{"compound": "low-density amorphous structure of InGaZnO4 at 5.53 grams per cubic centimetre", "system": "O atom (bonded to 1 Ga and 3 Zn at 1.91 to 2.27 Å), defect-free quenched configuration #8", "method": "LAK on r2SCAN geometries", "remark": "such values missed their lab check; a learned potential made the glass; the sign means little, as η is near 1", "NQCC C_Q for ¹⁷O [MHz]": -2.62}